Calculations on a Zn atom (bonded to 4 O; 2.38 Å from the defect) at interstitial H (charge -1; as a hydroxyl; nearest metals Zn at 2.4 Å, Zn at 2.4 Å, Zn at 2.4 Å, Zn at 2.9 Å and Zn at 3.0 Å) in InGaZnO<sub>4</sub> with an amorphous structure with DFT-r2SCAN (remark: not checked against measurements; a learned potential made the glass; metals trap two of the electrons, and in HSE06 such forms are almost never as stable as charge +1; includes a lasting rearrangement of the glass; without the cell's charged background, about 0.2 eV higher per unit of positive charge; with the core hole its sign may differ) yield an initial-state Zn 1s binding-energy shift (relative to its element's mean in the defect-free film) of -0.18 eV and an initial-state Zn 1s binding-energy shift (relative to the same atom without the defect) of -0.12 eV.

Calculations on a Zn atom (bonded to 4 O; 3.94 Å from the defect) at an O vacancy holding one H (charge -1; as H on metal; the missing O was bonded to 2 In and 2 Zn; nearest metals Ga at 1.6 Å, In at 1.6 Å, Zn at 2.1 Å, Ga at 3.2 Å and Zn at 3.4 Å) in a-InGaZnO (In:Ga:Zn = 3:1:1) with DFT-r2SCAN (remark: not checked against measurements; a learned potential made the glass; it may ionize in a larger cell; metals trap two of the electrons, and in HSE06 such forms are almost never as stable as charge +1; without the cell's charged background, about 0.2 eV higher per unit of positive charge; with the core hole its sign may differ) yield an initial-state Zn 1s binding-energy shift (relative to its element's mean in the defect-free film) of 0.08 eV and an initial-state Zn 1s binding-energy shift (relative to the same atom without the defect) of -0.08 eV.

Calculations on a Zn atom (bonded to 4 O; 3.90 Å from the defect) at interstitial H (charge -1; as H on metal; nearest metals Zn at 1.7 Å, Zn at 1.7 Å, In at 2.6 Å, Zn at 2.8 Å and Zn at 3.0 Å) in amorphous oxide of In and Zn in the atomic ratio 1:3 with DFT-r2SCAN (remark: not checked against measurements; a learned potential made the glass; usually not the lowest form at this charge; includes a lasting rearrangement of the glass; without the cell's charged background, about 0.2 eV higher per unit of positive charge; with the core hole its sign may differ) yield an initial-state Zn 1s binding-energy shift (relative to its element's mean in the defect-free film) of -0.25 eV and an initial-state Zn 1s binding-energy shift (relative to the same atom without the defect) of -0.12 eV.

With DFT-r2SCAN, we obtain for a Zn atom (bonded to 4 O; 3.74 Å from the defect) at interstitial H (charge -1; as a hydroxyl; nearest metals In at 2.4 Å, In at 2.5 Å, Ga at 2.9 Å, Ga at 2.9 Å and In at 3.1 Å) in a-InGaZnO (In:Ga:Zn = 4:2:3) (remark: not checked against measurements; a learned potential made the glass; it may ionize in a larger cell; metals trap two of the electrons, and in HSE06 such forms are almost never as stable as charge +1; includes a lasting rearrangement of the glass; without the cell's charged background, about 0.2 eV higher per unit of positive charge; with the core hole its sign may differ) an initial-state Zn 1s binding-energy shift (relative to its element's mean in the defect-free film) of 0.10 eV and an initial-state Zn 1s binding-energy shift (relative to the same atom without the defect) of -0.10 eV.

Calculations on a Zn atom (bonded to 4 O; 3.73 Å from the defect) at interstitial H (charge +1; as a hydroxyl; nearest metals Zn at 2.4 Å, Zn at 2.4 Å, In at 2.5 Å, Zn at 2.8 Å and In at 2.9 Å) in a-InGaZnO (In:Ga:Zn = 5:1:6) with DFT-r2SCAN (remark: not checked against measurements; a learned potential made the glass; without the cell's charged background, about 0.2 eV higher per unit of positive charge; with the core hole its sign may differ) yield an initial-state Zn 1s binding-energy shift (relative to its element's mean in the defect-free film) of -0.12 eV and an initial-state Zn 1s binding-energy shift (relative to the same atom without the defect) of 0.04 eV.

Calculations on a Zn atom (bonded to 4 O; 3.26 Å from the defect) at an O vacancy holding two H (charge +2; as one H on metal and a hydroxyl; the missing O was bonded to 2 Ga and 1 Zn; nearest metals Ga at 1.4 Å, Zn at 1.9 Å, Ga at 2.3 Å, Zn at 3.6 Å and Zn at 3.6 Å) in amorphous Ga-Zn oxide (Ga:Zn = 1:5) with DFT-r2SCAN (remark: not checked against measurements; a learned potential made the glass; includes a lasting rearrangement of the glass; without the cell's charged background, about 0.2 eV higher per unit of positive charge; with the core hole its sign may differ) yield an initial-state Zn 1s binding-energy shift (relative to its element's mean in the defect-free film) of -0.26 eV and an initial-state Zn 1s binding-energy shift (relative to the same atom without the defect) of -0.02 eV.

Calculations on a Zn atom (bonded to 5 O; to 4 O without the defect; 3.62 Å from the defect) at an O vacancy holding one H (charge +1; as H on metal; the missing O was bonded to 1 In and 2 Ga; nearest metals Ga at 1.8 Å, In at 2.2 Å, Ga at 2.9 Å, Ga at 3.4 Å and Ga at 3.6 Å) in amorphous In-Ga-Zn oxide (In:Ga:Zn = 2:3:1) with DFT-r2SCAN (remark: not checked against measurements; a learned potential made the glass; includes a lasting rearrangement of the glass; without the cell's charged background, about 0.2 eV higher per unit of positive charge; with the core hole its sign may differ) yield an initial-state Zn 1s binding-energy shift (relative to its element's mean in the defect-free film) of 0.18 eV and an initial-state Zn 1s binding-energy shift (relative to the same atom without the defect) of -0.10 eV.

Calculations on a Zn atom (neighbours O at 1.94, 1.97, 2.15 and 2.43 Å; H at 1.66 Å; nearest metal Zn at 2.97 Å; 1.66 Å from the defect) at an O vacancy holding one H (charge -1; as H on metal; the missing O was bonded to 1 In, 1 Ga and 1 Zn; nearest metals In at 2.0 Å, Zn at 2.1 Å, Ga at 2.6 Å, Ga at 3.2 Å and Zn at 3.5 Å) in a-InGaZnO (In:Ga:Zn = 1:2:1) with DFT-r2SCAN (remark: not checked against measurements; a learned potential made the glass; metals trap two of the electrons, and in HSE06 such forms are almost never as stable as charge +1; includes a lasting rearrangement of the glass; without the cell's charged background, about 0.2 eV higher per unit of positive charge; with the core hole its sign may differ) yield an initial-state Zn 1s binding-energy shift (relative to its element's mean in the defect-free film) of 0.43 eV and an initial-state Zn 1s binding-energy shift (relative to the same atom without the defect) of 0.65 eV.

With DFT-r2SCAN, we obtain for a Zn atom (bonded to 4 O; 4.00 Å from the defect) at an O vacancy holding one H (charge -1; as H on metal; the missing O was bonded to 4 In; nearest metals In at 1.9 Å, In at 2.1 Å, In at 2.3 Å, In at 2.6 Å and Zn at 3.1 Å) in amorphous oxide of In and Zn in the atomic ratio 1:1 (remark: not checked against measurements; a learned potential made the glass; it may ionize in a larger cell; metals trap two of the electrons, and in HSE06 such forms are almost never as stable as charge +1; without the cell's charged background, about 0.2 eV higher per unit of positive charge; with the core hole its sign may differ) an initial-state Zn 1s binding-energy shift (relative to its element's mean in the defect-free film) of -0.40 eV and an initial-state Zn 1s binding-energy shift (relative to the same atom without the defect) of 0.12 eV.

With DFT-r2SCAN, we obtain for a Zn atom (bonded to 4 O; 3.22 Å from the defect) at interstitial H (charge -1; as H on metal; nearest metals In at 1.8 Å, Zn at 1.8 Å, In at 3.0 Å, Zn at 3.1 Å and Zn at 3.2 Å) in amorphous In-Ga-Zn oxide (In:Ga:Zn = 2:1:2) (remark: not checked against measurements; a learned potential made the glass; usually not the lowest form at this charge; without the cell's charged background, about 0.2 eV higher per unit of positive charge; with the core hole its sign may differ) an initial-state Zn 1s binding-energy shift (relative to its element's mean in the defect-free film) of 0.01 eV and an initial-state Zn 1s binding-energy shift (relative to the same atom without the defect) of 0.04 eV.

With DFT-r2SCAN, we obtain for a Zn atom (bonded to 4 O; 3.51 Å from the defect) at interstitial H (charge -1; as H on metal; nearest metals Zn at 1.7 Å, Zn at 1.7 Å, In at 2.8 Å, Ga at 3.0 Å and Zn at 3.4 Å) in a-InGaZnO (In:Ga:Zn = 1:1:4) (remark: not checked against measurements; a learned potential made the glass; usually not the lowest form at this charge; without the cell's charged background, about 0.2 eV higher per unit of positive charge; with the core hole its sign may differ) an initial-state Zn 1s binding-energy shift (relative to its element's mean in the defect-free film) of 0.24 eV and an initial-state Zn 1s binding-energy shift (relative to the same atom without the defect) of 0.04 eV.

With DFT-r2SCAN, we obtain for a Zn atom (bonded to 4 O; 3.84 Å from the defect) at interstitial H (charge -1; as a hydroxyl; nearest metals Zn at 2.3 Å, Zn at 2.4 Å, Ga at 2.4 Å, Zn at 2.7 Å and Zn at 2.9 Å) in a-InGaZnO (In:Ga:Zn = 1:3:6) (remark: not checked against measurements; a learned potential made the glass; metals trap two of the electrons, and in HSE06 such forms are almost never as stable as charge +1; without the cell's charged background, about 0.2 eV higher per unit of positive charge; with the core hole its sign may differ) an initial-state Zn 1s binding-energy shift (relative to its element's mean in the defect-free film) of 0.01 eV and an initial-state Zn 1s binding-energy shift (relative to the same atom without the defect) of -0.04 eV.